Computed values

When the band of the O-H stretch of weakly hydrogen-bonded OH bonded to Si (the higher in wavenumber of 2 such; 3 modes per cell) at the reacting site before the step Al-O-H* + HfCl4 → Al-O-HfCl3* + HCl (earlier: AlMe3 monomer binds at O-H and loses Me as CH4, then H2O replaces the grafted group's Me with OH, releasing CH4 (twice)) on α-cristobalite SiO2(101) with 4.9 single silanols per nm² (1.6 nm² cell) is calculated with PBEsol (remark: not checked against measurements), the out-of-plane IR intensity per cell is 78 km/mol.